Calculated properties

crystal	symmetry	functional	result
BaAg2VSe3S	P1	r2SCAN+rVV10	mean Bader effective charge Q_B of Ag 0.31 e; mean Bader effective charge Q_B of Ba 1.49 e; mean Bader effective charge Q_B of V 1.46 e; mean Bader effective charge Q_B of Se -0.87 e; mean Bader effective charge Q_B of S -0.96 e
C17H9ClO3	P-1	r2SCAN+rVV10	electron effective mass 6.80 m0
SrCo₂Ga₉	P6/mmm, #191	r2SCAN	mean imaginary part of the interband dielectric function from 800 to 2500 nm 24
C₁₂H₁₄Cl₂	P2₁/c, #14	r2SCAN+rVV10	G 7.3 GPa; Young's modulus 18.3 GPa; transverse contraction ratio 0.26; theoretical density 1.49 g/cm^3; B 12.3 GPa; A^U 3.3
C₁₁H₁₁FN₂OS	P1̄, #2	r2SCAN+rVV10	magnitude of C_Q(S) 35.8 MHz; highest-frequency S NQR line 19.2 MHz; electric field gradient V_zz at F 27.2 ×10²¹ V/m²; asymmetry parameter of the electric field gradient at F 0.15
PuH₂CP₂O₆	C2/m, #12	r2SCAN	bulk modulus K 49 GPa
C₁₄H₁₂CdN₈S₂	P1̄, #2	r2SCAN+rVV10	1s orbital population per H atom (occupied states) 0.7; occupied H 1s band center relative to the valence band maximum -5.59 eV; 3p orbital population per S atom (occupied states) 4.4; occupied S 3p band center relative to the valence band maximum -2.09 eV
La₆AuIn₃	Pnnm, #58	r2SCAN	nearest-neighbour bond length d(La–Au) 2.84 Å; nearest-neighbour bond length d(La–In) 3.09 Å